Calculated properties

formula	space group	case	functional	remark	d_min(Si–X) in bulk, X = any neighboring atom, charge state 0 [angstrom]	Löwdin charge of Si in the bulk, charge state 0 [e]	V_rel in bulk (charge state 0) [Å3]
silicon carbide	F-43m	Si_C at the C core of the Lomer edge dislocation, Burgers vector 1/2⟨110⟩, line along ⟨110⟩, glide plane (001), core structure: 5/7 ring, one defect per 12.3 Å of line	r2SCAN	the crystal between the cell's cores is strongly sheared	2.15	-0.18	15.8